Calculated properties

Cd2BeTe3 [P21/c]
functional: HSE06 with spin-orbit coupling where it matters, averaged at 300 K, over all directions
mean hole mass in HSE06: 0.65 mₑ